Calculated properties

tetragonal CsNdTa2O7 (P4/mmm); r2SCAN meta-GGA; V/N 15.6 Å^3/atom
trigonal PbCu2SiS4 (P3121); HSE06 hybrid DFT; calculated Eg 2.30 eV [measured: PbCu2SiS4 (α, trigonal): band gap = 1.69 eV]